First-principles data

Within GGA-PBEsol, the band of the torsion of OH bonded to Si (one mode per cell) at the reacting site before the step O-HfBr3* + NH3 → O-HfBr2(NH2)* + HBr (earlier: HfBr4 binds at O-H and loses Br as HBr) on hydroxylated α-cristobalite SiO₂(101) (single silanols, 4.9 OH/nm²) (lateral cell size 1.6 nm²) (remark: such values missed their lab check in r2SCAN+rVV10) is found to have a harmonic frequency of 512 1/cm.